DFT results

rev-vdW-DF2//r²SCAN+rVV10 predicts that the reaction O-H* + HfCpCl3 → O-HfCl3* + CpH (HfCpCl3 = trichloro(cyclopentadienyl)hafnium) at a full inhibitor layer of butanethiol (bound by BuSH + OH* → C4H9S* + H2O; 3.3 per nm²), less one molecule per cell, on amorphous HfO2 with 6.7×10¹⁴ OH/cm² (surface cell area 1.19 nm²) (remark: not checked against measurements; one patch of a glass that a learned potential made) has a transition-state energy (relative to the separated reactants) of 0.12 eV, an activation barrier (from the adsorbed state) of 1.41 eV, a shift of the transition-state energy by the inhibitor (inhibited less uninhibited surface, each at its best site) of 1.02 eV, a reaction energy (from the separated reactants to the adsorbed products) of -0.39 eV and a reaction energy (from the separated reactants to the separated products) of -0.59 eV. optB88-vdW//r²SCAN+rVV10 predicts that the reaction O-[C10H23Si]* + HfCl4 → O-HfCl3* + [C10H23Si]Cl at a full inhibitor layer of (dimethylamino)dimethyl(octyl)silane (bound by SiMe2(nOct)(NMe2) + H* → SiC10H23* + C2H7N; 2.8 per nm²) on amorphous SiO2 with 4.1×10¹⁴ OH/cm² (surface cell area 1.45 nm²) (remark: not checked against measurements; an unconfirmed saddle; one patch of a glass that a learned potential made; the slab has a lower form) has a transition-state energy (relative to the separated reactants) of 1.55 eV and an activation barrier (from the adsorbed state) of 2.37 eV. r²SCAN+rVV10 predicts that the reaction HfCp(NMe2)3 → C11H22HfN3* + H* (by C-H scission; HfCp(NMe2)3 = (cyclopentadienyl)tris(dimethylamido)hafnium) at a full inhibitor layer of 1-octanethiol (bound by OctSH → C8H17S* + ½ H2; 6.1 per nm²) on W(110) (clean surface) (surface cell area 1.48 nm²) (remark: not checked against measurements; from a constrained structure, not a true saddle; the inhibitors move aside, over an unknown barrier) has a transition-state energy (relative to the separated reactants) of 12.60 eV, an activation barrier (from the adsorbed state) of 13.11 eV and a shift of the transition-state energy by the inhibitor (inhibited less uninhibited surface, each at its best site) of 15.82 eV. rev-vdW-DF2//r²SCAN+rVV10 gives the reaction [C4H10O3P]* + Mo(CO)6 → [C4H10O3P]Mo(CO)5* + CO at a full inhibitor layer of butylphosphonic acid (bound by BuPO3H2 → PC4H10O3* + ½ H2; 5.6 per nm²) on bare TiN(100) (1.78 nm² cell) (remark: not checked against measurements; from a constrained structure, not a true saddle) a transition-state energy (relative to the separated reactants) of 7.41 eV and an activation barrier (from the adsorbed state) of 7.64 eV. optB88-vdW//r²SCAN+rVV10 gives the reaction [C4H9S]* + Cu(hfac)2 → hfac* + [C4H9S]Cu(hfac) (Cu(hfac)2 = bis(hexafluoroacetylacetonato)copper) at a full inhibitor layer of butanethiol (bound by BuSH → C4H9S* + ½ H2; 6.1 per nm²), less one molecule per cell, on bare Cu(111) (1.48 nm² cell) (remark: not checked against measurements; a surface atom is drawn up, over an unknown barrier; from a constrained structure, not a true saddle) a transition-state energy (relative to the separated reactants) of 0.49 eV. r²SCAN+rVV10 predicts that the reaction Co(CO)3(NO) → Co(CO)3(NO)* (between the inhibitors) at a full inhibitor layer of (dimethylamino)trimethylsilane (bound by SiMe3(NMe2) → SiC5H14N* + ½ H2; 1.9 per nm²) on Ru(0001) (clean surface) (surface cell area 1.57 nm²) (remark: not checked against measurements; the inhibitors move aside, over an unknown barrier; the top may be a constrained point on the way into the layer) has a transition-state energy (relative to the separated reactants) of 0.25 eV and an activation barrier (from the adsorbed state) of 0.66 eV.